At the rev-vdW-DF2 level, an antiparallel bilayer of CdI2-type ZnCl2 on HfS2 in AbC AcB stacking (sites lettered from the bottom, anions in capitals, strained to a common lattice) (remark: not checked against measurements) shows a spacing of the atomic planes bounding the van der Waals gap of 3.028 Å, a dipole potential step (upper vacuum relative to lower vacuum) of 87.9 mV, a rigid-layer shear mode frequency of 17.0 cm⁻¹ and a wavenumber of the rigid-layer breathing mode of 35.1 cm⁻¹. At the LDA level, the AbA–BcB stacking of bilayer MoSSe with its Se-Mo-S sheets in Se-to-Se contact (compressive normal stress of 1 GPa across the layers, letters run bottom to top, capital letters denote anions) (remark: not checked against measurements) shows a spacing of the atomic planes bounding the van der Waals gap of 2.989 Å, a dipole potential step (upper vacuum relative to lower vacuum) of -64.2 mV, a rigid-layer shear mode frequency of 24.6 cm⁻¹, a wavenumber of the rigid-layer breathing mode of 38.7 cm⁻¹, a VB splitting at K (top two bands) of 80 meV and an avg. ESP at upper-layer atoms minus avg. ESP at lower-layer atoms of -58.8 mV. At the optB86b-vdW level, a bilayer of WSSe (S-W-Se from the bottom) on WSSe (Se-W-S from the bottom) in AbA BcB stacking (under a vertical pressure of 4 GPa, sites lettered from the bottom, anions in capitals) (remark: not checked against measurements; sensitive to the choice of valence shells) shows a spacing of the atomic planes bounding the van der Waals gap of 2.701 Å. At the optB86b-vdW level, an antiparallel bilayer of H-WTe2 on PtS2 in AbC AcA stacking (sites lettered from the bottom, anions in capitals, strained to a common lattice) (remark: not checked against measurements; sensitive to the choice of valence shells) shows a spacing of the atomic planes bounding the van der Waals gap of 3.017 Å. At the optB86b-vdW level, a parallel bilayer of CdI2-type ZnBr2 on HfSe2 in AbC AbC stacking (stacking notation starts at the bottom, capitals mark anions, common in-plane lattice imposed on the layers) (remark: not checked against measurements; sensitive to the choice of valence shells) shows a spacing of the atomic planes bounding the van der Waals gap of 3.148 Å. According to r2SCAN+rVV10, an antiparallel bilayer of WGe2N4 in AbBcBbA CbBaBbC stacking (stacking listed bottom to top, anions in uppercase) has a spacing of the atomic planes bounding the van der Waals gap of 2.949 Å, a rigid-layer shear mode frequency of 9.7 cm⁻¹ and a wavenumber of the rigid-layer breathing mode of 24.6 cm⁻¹. At the LDA level, antiparallel bilayer CdI2-type ZnBr2 on GaSe, AbbA BaC stacking (stacking notation starts at the bottom, capitals mark anions, common in-plane lattice imposed on the layers) (remark: not checked against measurements) shows a spacing of the atomic planes bounding the van der Waals gap of 3.150 Å, a dipole potential step (upper vacuum relative to lower vacuum) of 84.1 mV, a rigid-layer shear mode frequency of 13.5 cm⁻¹ and a wavenumber of the rigid-layer breathing mode of 27.3 cm⁻¹. At the rev-vdW-DF2 level, single-layer GaSe-structured AlS atop a polar single layer of α-In2Se3-structured Ga2S3 (1×1 on 1×1, polar layer strained to fit, P away from GaSe-type AlS on its sixfold side) (remark: not checked against measurements) shows a spacing of the atomic planes bounding the van der Waals gap of 3.120 Å and a voltage of the top-side vacuum with respect to the bottom-side vacuum of -1.376 V. At the r2SCAN+rVV10 level, a bilayer of WSiGeN4 (N-Si-N-W-N-Ge-N from the bottom) in AbBcBbA BcCaCcB stacking (sites lettered from the bottom, anions in capitals) shows a spacing of the atomic planes bounding the van der Waals gap of 2.935 Å, a rigid-layer shear mode frequency of 14.9 cm⁻¹ and a wavenumber of the rigid-layer breathing mode of 27.2 cm⁻¹. According to LDA, monolayer PtSSe on monolayer SnS2, Se-Pt-S from the bottom, in AbC AbC stacking (stacking notation starts at the bottom, capitals mark anions, common in-plane lattice imposed on the layers) (remark: not checked against measurements) has a spacing of the atomic planes bounding the van der Waals gap of 2.681 Å, a dipole potential step (upper vacuum relative to lower vacuum) of -723.2 mV, a rigid-layer shear mode frequency of 24.2 cm⁻¹ and a wavenumber of the rigid-layer breathing mode of 28.4 cm⁻¹.